Compound  Symmetry  System  Theory  Remark  Result
Si  Fd-3m  ordered alloy with As on 1 of 16 Si sites, neutral Si15As cell of symmetry F-43m, in shear on (111) along [11-2], other stresses relaxed  r2SCAN meta-GGA  -  length of the most stretched Si–Si bond at 36.7% shear strain 2.422 Å; length of the most stretched Si–Si bond at 38.5% shear strain 2.426 Å; length of the most stretched Si–Si bond at 42% shear strain 2.433 Å; length of the most stretched Si–Si bond at 45.5% shear strain 2.440 Å; length of the most stretched Si–Si bond at 49% shear strain 2.447 Å
CoSi2  Fm-3m  fluorite-type structure, in tension along [210], other stresses relaxed  r2SCAN meta-GGA  past the first instability in r2SCAN  length of the most stretched Si–Si bond at 12.5% tensile strain 3.020 Å; length of the most stretched Si–Si bond at 15% tensile strain 3.093 Å; length of the most stretched Si–Si bond at 17.5% tensile strain 3.168 Å; length of the most stretched Si–Si bond at 20% tensile strain 3.235 Å; length of the most stretched Si–Si bond at 22.5% tensile strain 3.300 Å; length of the most stretched Si–Si bond at 25% tensile strain 3.365 Å